Simulation summary

In$_{4}$PtBa (space group Cmcm) was studied in DFT (r2SCAN), where its plasma frequency equals 4.40 eV, its rms Fermi velocity equals 7.36 ×10⁵ m/s, its resistivity times mean free path equals 19.9 ×10⁻¹⁶ Ω m², its lowest plasma frequency equals 3.32 eV, its highest plasma frequency equals 5.51 eV and its resistivity times mean free path along best axis equals 12.9 ×10⁻¹⁶ Ω m².
Al$_{9}$Ni$_{3}$Gd (space group R32) was studied in DFT (r2SCAN), where its plasma frequency equals 3.23 eV, its rms Fermi velocity equals 6.12 ×10⁵ m/s, its resistivity times mean free path equals 29.7 ×10⁻¹⁶ Ω m², its lowest plasma frequency equals 2.98 eV, its highest plasma frequency equals 3.35 eV and its resistivity times mean free path along best axis equals 27.8 ×10⁻¹⁶ Ω m².
Al$_{3}$MnTi$_{2}$ (space group P6$_{3}$/mmc) was studied in DFT (r2SCAN), where its plasma frequency equals 1.57 eV, its rms Fermi velocity equals 1.96 ×10⁵ m/s, its resistivity times mean free path equals 41.8 ×10⁻¹⁶ Ω m², its lowest plasma frequency equals 1.49 eV, its highest plasma frequency equals 1.73 eV and its resistivity times mean free path along best axis equals 35.8 ×10⁻¹⁶ Ω m².
Within DFT (r2SCAN), Rb5Np2O8(O2)2 (space group C2/m) is found to have a plasma frequency of 0.20 eV, a rms Fermi velocity of 0.33 ×10⁵ m/s, a resistivity times mean free path of 456 ×10⁻¹⁶ Ω m², a lowest plasma frequency of 0.16 eV, a highest plasma frequency of 0.23 eV and a resistivity times mean free path along best axis of 387 ×10⁻¹⁶ Ω m².
Within DFT (r2SCAN), Mg$_{2}$Ba$_{3}$ (space group P$\bar{3}$m1) is found to have a plasma frequency of 2.48 eV, a rms Fermi velocity of 3.42 ×10⁵ m/s, a resistivity times mean free path of 29.1 ×10⁻¹⁶ Ω m², a lowest plasma frequency of 2.47 eV, a highest plasma frequency of 2.51 eV and a resistivity times mean free path along best axis of 28.4 ×10⁻¹⁶ Ω m².
TaNbZn (space group Cmme) was studied in DFT (r2SCAN), where its plasma frequency equals 5.47 eV, its rms Fermi velocity equals 5.04 ×10⁵ m/s, its resistivity times mean free path equals 9.26 ×10⁻¹⁶ Ω m², its lowest plasma frequency equals 3.79 eV, its highest plasma frequency equals 6.54 eV and its resistivity times mean free path along best axis equals 6.35 ×10⁻¹⁶ Ω m².
Within DFT (r2SCAN), BiInAu$_{4}$Sb$_{2}$ (space group I4/mmm) is found to have a plasma frequency of 7.95 eV, a rms Fermi velocity of 11.8 ×10⁵ m/s, a resistivity times mean free path of 9.58 ×10⁻¹⁶ Ω m², a lowest plasma frequency of 7.52 eV, a highest plasma frequency of 8.16 eV and a resistivity times mean free path along best axis of 9.12 ×10⁻¹⁶ Ω m².
Ca$_{2}$Sr$_{3}$Ba$_{4}$ (space group C2/m) was studied in DFT (r2SCAN), where its plasma frequency equals 1.39 eV, its rms Fermi velocity equals 2.47 ×10⁵ m/s, its resistivity times mean free path equals 68.4 ×10⁻¹⁶ Ω m², its lowest plasma frequency equals 1.26 eV, its highest plasma frequency equals 1.56 eV and its resistivity times mean free path along best axis equals 55.2 ×10⁻¹⁶ Ω m².
Pt7Al3 (space group C2/m) was studied in DFT (r2SCAN), where its plasma frequency equals 3.35 eV, its rms Fermi velocity equals 4.09 ×10⁵ m/s, its resistivity times mean free path equals 19.8 ×10⁻¹⁶ Ω m², its lowest plasma frequency equals 2.98 eV, its highest plasma frequency equals 3.91 eV and its resistivity times mean free path along best axis equals 15.6 ×10⁻¹⁶ Ω m².
Zr5RhZn4 (space group P4/mmm) was studied in DFT (r2SCAN), where its plasma frequency equals 2.67 eV, its rms Fermi velocity equals 3.33 ×10⁵ m/s, its resistivity times mean free path equals 24.6 ×10⁻¹⁶ Ω m², its lowest plasma frequency equals 1.93 eV, its highest plasma frequency equals 2.97 eV and its resistivity times mean free path along best axis equals 20.5 ×10⁻¹⁶ Ω m².
In$_{3}$Zn$_{5}$La$_{2}$ (space group Ibam) was studied in DFT (r2SCAN), where its plasma frequency equals 4.00 eV, its rms Fermi velocity equals 6.58 ×10⁵ m/s, its resistivity times mean free path equals 21.7 ×10⁻¹⁶ Ω m², its lowest plasma frequency equals 3.71 eV, its highest plasma frequency equals 4.28 eV and its resistivity times mean free path along best axis equals 19.3 ×10⁻¹⁶ Ω m².
Mn$_{8}$N (space group I4/mmm) was studied in DFT (r2SCAN), where its plasma frequency equals 3.27 eV, its rms Fermi velocity equals 3.04 ×10⁵ m/s, its resistivity times mean free path equals 15.3 ×10⁻¹⁶ Ω m², its lowest plasma frequency equals 3.26 eV, its highest plasma frequency equals 3.27 eV and its resistivity times mean free path along best axis equals 15.1 ×10⁻¹⁶ Ω m².
Al$_{3}$Ni$_{6}$Mg (space group P2$_{1}$/m) was studied in DFT (r2SCAN), where its plasma frequency equals 3.53 eV, its rms Fermi velocity equals 3.27 ×10⁵ m/s, its resistivity times mean free path equals 14.4 ×10⁻¹⁶ Ω m², its lowest plasma frequency equals 2.58 eV, its highest plasma frequency equals 4.13 eV and its resistivity times mean free path along best axis equals 11.5 ×10⁻¹⁶ Ω m².
YbIn (space group Pm-3m) was studied in DFT (r2SCAN), where its plasma frequency equals 4.70 eV, its rms Fermi velocity equals 5.56 ×10⁵ m/s and its resistivity times mean free path equals 12.9 ×10⁻¹⁶ Ω m².
Within DFT (r2SCAN), Co4PdPt5 (space group P4/mmm) is found to have a plasma frequency of 6.48 eV, a rms Fermi velocity of 5.58 ×10⁵ m/s, a resistivity times mean free path of 7.71 ×10⁻¹⁶ Ω m², a lowest plasma frequency of 5.00 eV, a highest plasma frequency of 7.11 eV and a resistivity times mean free path along best axis of 6.12 ×10⁻¹⁶ Ω m².
Within DFT (r2SCAN), Cu$_{2}$ZrHfGe$_{4}$ (space group P4mm) is found to have a plasma frequency of 4.60 eV, a rms Fermi velocity of 5.89 ×10⁵ m/s, a resistivity times mean free path of 14.6 ×10⁻¹⁶ Ω m², a lowest plasma frequency of 3.65 eV, a highest plasma frequency of 5.01 eV and a resistivity times mean free path along best axis of 12.6 ×10⁻¹⁶ Ω m².
PdRh$_{9}$Ti$_{2}$ (space group P4/mmm) was studied in DFT (r2SCAN), where its plasma frequency equals 4.72 eV, its rms Fermi velocity equals 3.73 ×10⁵ m/s, its resistivity times mean free path equals 9.29 ×10⁻¹⁶ Ω m², its lowest plasma frequency equals 3.45 eV, its highest plasma frequency equals 5.23 eV and its resistivity times mean free path along best axis equals 7.61 ×10⁻¹⁶ Ω m².
AgPd$_{5}$Y$_{2}$ (space group I4/mmm) was studied in DFT (r2SCAN), where its plasma frequency equals 4.24 eV, its rms Fermi velocity equals 8.15 ×10⁵ m/s, its resistivity times mean free path equals 23.1 ×10⁻¹⁶ Ω m², its lowest plasma frequency equals 4.16 eV, its highest plasma frequency equals 4.29 eV and its resistivity times mean free path along best axis equals 22.6 ×10⁻¹⁶ Ω m².
Tc$_{2}$Sr$_{2}$Si$_{2}$C (space group C2/m) was studied in DFT (r2SCAN), where its plasma frequency equals 2.67 eV, its rms Fermi velocity equals 3.09 ×10⁵ m/s, its resistivity times mean free path equals 23.2 ×10⁻¹⁶ Ω m², its lowest plasma frequency equals 1.75 eV, its highest plasma frequency equals 3.78 eV and its resistivity times mean free path along best axis equals 12.2 ×10⁻¹⁶ Ω m².
Zn$_{4}$MoTi (space group F$\bar{4}$3m) was studied in DFT (r2SCAN), where its plasma frequency equals 2.61 eV, its rms Fermi velocity equals 2.97 ×10⁵ m/s and its resistivity times mean free path equals 22.2 ×10⁻¹⁶ Ω m².
Within DFT (r2SCAN), GaZn$_{2}$Hf$_{2}$ (space group C2/m) is found to have a plasma frequency of 3.30 eV, a rms Fermi velocity of 4.49 ×10⁵ m/s, a resistivity times mean free path of 21.3 ×10⁻¹⁶ Ω m², a lowest plasma frequency of 2.83 eV, a highest plasma frequency of 3.89 eV and a resistivity times mean free path along best axis of 16.3 ×10⁻¹⁶ Ω m².
Ir$_{2}$Sr$_{3}$Ba (space group C2/m) was studied in r²SCAN+rVV10, where its plasma frequency equals 1.70 eV, its rms Fermi velocity equals 2.56 ×10⁵ m/s, its resistivity times mean free path equals 46.7 ×10⁻¹⁶ Ω m², its lowest plasma frequency equals 1.38 eV, its highest plasma frequency equals 2.02 eV and its resistivity times mean free path along best axis equals 33.6 ×10⁻¹⁶ Ω m².
RuNi$_{3}$Si$_{4}$ (space group Pm) was studied in DFT (r2SCAN), where its plasma frequency equals 3.56 eV, its rms Fermi velocity equals 5.46 ×10⁵ m/s, its resistivity times mean free path equals 22.2 ×10⁻¹⁶ Ω m², its lowest plasma frequency equals 2.14 eV, its highest plasma frequency equals 4.72 eV and its resistivity times mean free path along best axis equals 12.3 ×10⁻¹⁶ Ω m².
Y3Cu2Zn (space group P4/mmm) was studied in DFT (r2SCAN), where its plasma frequency equals 4.26 eV, its rms Fermi velocity equals 5.01 ×10⁵ m/s, its resistivity times mean free path equals 13.9 ×10⁻¹⁶ Ω m², its lowest plasma frequency equals 3.95 eV, its highest plasma frequency equals 4.40 eV and its resistivity times mean free path along best axis equals 13.1 ×10⁻¹⁶ Ω m².